compound	space group	method	calculated lowest direct bandgap [eV]
Sr4PbS5	I4/mmm	DD-RSH-CAM	2.277